scandium trialuminide in No. 221, random distribution of scandium vacancies, 12.0 per 100 lattice sites, or 48% of the Sc sites
functional: DFT (PBEsol)
shortest Sc–Sc distance: 3.85 Å
smallest separation between any scandium atom and its nearest aluminum neighbour: 2.77 Å
shortest Al–Al distance: 2.69 Å